Simulation summary

Q: What does optB88-vdW give for triclinic GeC2N2S2 (space group P-1) (remark: doubtful: it includes the strain energy of another functional's geometry)?
A: The E_f is 0.08 eV per atom.

Task: estimate the HSE06 result for tetragonal aluminium antimonide (AlSb) (space group P42/mnm).
Answer: theoretical electronic band gap 1.34 eV
Measurements on AlSb (zincblende, F-43m) find a band gap of 1.6 eV (0 K).